First-principles data

crystal; symmetry; case; method; remark; result
bixbyite In2O3; Ia-3; interstitial N, net spin 0 μB at charge +3 and 1 μB at charge +2; DFT (r2SCAN); this method missed its lab check; "(+3/+2) triple donor level above the valence band 0.25 eV; (+3/+2) triple donor level below the conduction band 1.42 eV"
amorphous ternary oxide containing indium and zinc in a mole ratio of 1 to 1; -; "O atom (of a hydroxyl; neighbours In at 2.20 Å (which has 6 O), In at 2.22 Å (6 O), In at 2.37 Å (6 O); H at 1.020 Å; 1.02 Å from the defect) at interstitial H (charge -1; as a hydroxyl; nearest metals In at 2.5 Å, In at 2.5 Å, In at 2.7 Å, Zn at 2.8 Å and In at 2.9 Å)"; r2SCAN ΔSCF; "a learned potential made the glass; it may ionize in a larger cell; metals trap two of the electrons, and in HSE06 such forms are almost never as stable as charge +1; without the cell's charged background, about 0.2 eV higher per unit of positive charge"; O 1s core-level binding energy shift relative to the O average in the defect-free film 0.89 eV